DFT results

Compound  Space group  Case  Functional  Result  expt.
KNaSeF6  P312  -  r2SCAN+rVV10  elastic shear modulus 10 GPa; elastic modulus (E) 26 GPa  -
CoGeO3  R-3  transition: Néel  PBE force theorem, Monte Carlo  antiferromagnetic ordering temperature T_N (force theorem) 185 K  CoGeO3 (orthopyroxene, Pbca): Néel temperature = 34 K (powder, magnetoelectric susceptibility)
RbLi2Br3  Cmc21  -  r2SCAN+rVV10  theoretical density 3.31 g cm⁻³; cohesive energy 3.21 eV per atom  -
ordered MoTe$_{1.25}$Se$_{0.75}$  P3m1  -  r2SCAN+rVV10  theoretical density 7.36 g cm⁻³; signed distance to the hull of all other phases (positive above) 28 meV atom⁻¹; cohesive energy 4.17 eV per atom  -
CsNa$_{2}$CuO$_{2}$  I4/mmm  -  r2SCAN+rVV10  theoretical density 4.39 g cm⁻³; signed distance to the hull of all other phases (positive above) -8 meV atom⁻¹; cohesive energy 3.39 eV per atom  -
FeRhSb$_{4}$  P2/m  -  DFT-r2SCAN  formation energy per atom -0.20 eV per atom  -
Ba2ScOsO6  Fm-3m  -  DFT-r2SCAN  reaction energy for O$_{2}$ evolution 5.54 eV per molecule; mass of O$_{2}$ liberated in step 1 per unit mass of starting material 6.6 %  -
NaBeAs  P6$_{3}$/mmc  -  HSEsol  magnetization M 0.00 μB/atom  -
Hf$_{3}$Ta$_{2}$Si$_{3}$  P6$_{3}$/mcm  -  DFT-PBE  magnetization M 0.00 μB/atom  -
LaTa3WO12  Pm  -  DFT-r2SCAN  volume 14.1 Å3/atom  -
KGeI$_{3}$  P2$_{1}$/m  -  r2SCAN+rVV10  magnetization M 0.00 μB/atom  -
HoO(OH)  Pmn2$_{1}$  -  DFT-r2SCAN  theoretical density 7.24 g cm⁻³; signed distance to the hull of all other phases (positive above) 41 meV atom⁻¹  -
Ca$_{2}$FeIrO$_{6}$ double perovskite  -  -  DFT-r2SCAN  largest site-resolved magnetic moment 3.75 Bohr magnetons; saturation magnetization 0.00 T; magnitude of the spin polarization at the Fermi level 0.0 %  -
Fe$_{2}$NiBe$_{3}$  P6$_{3}$/mmc  -  DFT-PBE  magnetization M 0.66 μB/atom  -
LaIrZn$_{2}$  Cmcm  -  DFT-r2SCAN  magnetization M 0.00 μB/atom  -
Mn2TlP2  I4/mmm  -  DFT-r2SCAN  formation energy per atom -0.36 eV per atom  -